DFT results

crystal, case, functional, remark, initial-state Zn 1s core-level binding energy shift relative to the Zn average in the defect-free film [eV], change in the atom's initial-state Zn 1s binding energy on introducing the defect [eV]
amorphous InGaZnO4 of low density (5.24 g/cm³), "Zn atom (neighbours O at 1.91, 2.00 and 2.14 Å; H at 1.81 Å; nearest metal Ga at 2.83 Å; 1.81 Å from the defect) at an O vacancy holding one H (charge +1; as H on metal; the missing O was bonded to 1 In, 1 Ga and 1 Zn; nearest metals Zn at 1.9 Å, In at 2.2 Å, Zn at 2.7 Å, Ga at 2.9 Å and In at 3.2 Å)", r2SCAN meta-GGA, "not checked against measurements; a learned potential made the glass; without the cell's charged background, about 0.2 eV higher per unit of positive charge; with the core hole its sign may differ", 1.09, 0.58